{"compound": "orthorhombic YScInN₃", "space_group": "No. 44", "system": "(010) face, thickness t = 4.7 Å", "method": "PBE", "electron affinity (EA) [eV]": 2.50}